DFT results

Ag2HSeI (P21/m); r2SCAN; reciprocal of the direction-averaged inverse hole effective mass 0.489 m0
Cs3KBeBi2 (R3m); PBEsol; reciprocal of the direction-averaged inverse hole effective mass 1.403 m0; Hill shear modulus 4.80 GPa; isotropic Young's modulus in the Voigt–Reuss–Hill (VRH) scheme 12.57 GPa; highest Gamma-point phonon wavenumber of the calculated cell 649.5 cm⁻¹; mixing energy relative to Cs4BeBi2 and K4BeBi2 in the R-3m structure 10.85 meV per atom; Poisson's ratio νH in the Hill approximation 0.310
CdGa2HfO6 (P-3m1); TASK (remark: doubtful); reciprocal of the direction-averaged inverse hole effective mass 2.136 m0
BaCa2Sb2 (P-3m1); EV93; reciprocal of the direction-averaged inverse hole effective mass 0.609 m0
MgZnTiSnO6 (R3); r2SCAN; reciprocal of the direction-averaged inverse hole effective mass 1.516 m0; highest Gamma-point phonon wavenumber of the calculated cell 680.3 cm⁻¹; mixing energy relative to Zn2TiSnO6 and Mg2TiSnO6 in the R3 structure -8.771 meV per atom
NaOsF6 (R-3, No. 148); r2SCAN (remark: doubtful); reciprocal of the direction-averaged inverse hole effective mass 5.061 m0
AuCuSb2Se4 (I-4, No. 82); HSE06 (remark: doubtful); reciprocal of the direction-averaged inverse hole effective mass 0.679 m0
HgPbS (P3m1, No. 156); r2SCAN; reciprocal of the direction-averaged inverse hole effective mass 0.618 m0
ordered Ba0.5Sr0.5Te (R3m, No. 160); PBEsol; reciprocal of the direction-averaged inverse hole effective mass 0.339 m0; Hill shear modulus 17.49 GPa; isotropic Young's modulus in the Voigt–Reuss–Hill (VRH) scheme 44.60 GPa; elastic constant C11 50.35 GPa; elastic constant C12 23.08 GPa
SnGe5S2Te4 (Cm, No. 8); rev-vdW-DF2; reciprocal of the direction-averaged inverse hole effective mass 0.340 m0
ordered Mg0.75Zn0.25Se0.25Te0.75 (Pm, No. 6); r2SCAN; reciprocal of the direction-averaged inverse hole effective mass 0.443 m0
AcLaTl2Se2S2 (P2/m, No. 10); LAK; reciprocal of the direction-averaged inverse hole effective mass 0.403 m0
ordered In0.5Al0.5S (Ima2, No. 46); r2SCAN; reciprocal of the direction-averaged inverse hole effective mass 0.606 m0
RbKAuP (Ama2, No. 40); BEEF-vdW (remark: doubtful); reciprocal of the direction-averaged inverse hole effective mass 1.603 m0
BaVBiO6 (P312, No. 149); MS1 (remark: doubtful); reciprocal of the direction-averaged inverse hole effective mass 2.535 m0
RbLi2As (R-3m, No. 166); r2SCAN; reciprocal of the direction-averaged inverse hole effective mass 0.405 m0